## interstitial O near the interface of SiO2 on 4H-SiC(11-20), 0.8 Å into the amorphous SiO2 from interface 1, bonded to 2 Si at charge 0, bonded to 2 Si at charge -2, Fermi level at the VBM of 4H-SiC, against O2 molecules
HISS results
remark: one site in one model; includes a wider rearrangement of the stack; the defect moves or rebonds away from this site; not converged with the cell's size; its depth differs with its charge; not checked against measurements
E_f (q = -2): 3.96 eV